Computed values

| crystal | symmetry | theory | result |
|---|---|---|---|
| IrCuGa4 | P4/mmm | DFT-PBEsol | D(E) averaged from about 0.2 eV below to about 0.2 eV above EF 0.451 states/eV per atom; Hill-averaged shear modulus GH 24.29 GPa; aggregate Young's modulus Y (VRH) 68.04 GPa; stiffness matrix element C11 144.1 GPa; stiffness matrix element C12 85.92 GPa; stiffness matrix element C13 107.1 GPa |
| AgAlTe₂ (silver aluminum ditelluride) | P-4m2, No. 115 | rVV10 | frequency of the lowest Γ-point optical mode (negative values denote imaginary frequencies) 35.07 1/cm |
| Ni₂AuAg₃ | P4/mmm, No. 123 | DFT-PBEsol | D(E) averaged from about 0.2 eV below to about 0.2 eV above EF 1.021 states/eV per atom; spin polarization P close to the Fermi level -35.03 %; Hill-averaged shear modulus GH 42.42 GPa; aggregate Young's modulus Y (VRH) 116.6 GPa; stiffness matrix element C11 218.6 GPa; stiffness matrix element C12 110.8 GPa |
| AlB4N5 | R3m | LAK | theoretical energy band gap 3.9 eV |